Simulation summary

When 2H-SiC (P63mc) is calculated with PBE (remark: doubtful: it includes the strain energy of another functional's geometry), the structural energy difference relative to the R3m form is 2.74 meV/atom. We ran MACE-MPA-0 (machine-learned potential) on orthorhombic BTO and found that its structural energy difference relative to the R3m form is 0.91 meV/atom.